Computed values

With SevenNet-l3i5 (machine-learned potential), we obtain for YAsO4 (P21/c) a lowest ω_opt(Γ) (< 0 if imaginary) of -68.31 cm⁻¹.
With PET-OMat-S (machine-learned potential), we obtain for PtNiGeSi (No. 99) a lowest ω_opt(Γ) (< 0 if imaginary) of 114.7 cm⁻¹.
Calculations on hexagonal cadmium telluride with Stillinger-Weber (force field) yield a lowest ω_opt(Γ) (< 0 if imaginary) of 53.32 cm⁻¹.
Calculations on Cu12In3Sn (P4/mmm) with PBEsol yield a lowest ω_opt(Γ) (< 0 if imaginary) of 56.09 cm⁻¹.